lithium hexafluoroiridate(IV) (Li2IrF6) (P4_2/mnm) by r2SCAN → magnetic moment at the Ir site 0.51 μB
AgCu2Mg2Sc5 (P4/mbm) by r2SCAN → magnitude of C_Q(Cu) 7.37 MHz, highest-frequency Cu NQR line 3.94 MHz, electric field gradient V_zz at Ag 1.29 ×10²¹ V/m², Ag-site field-gradient asymmetry parameter 0.00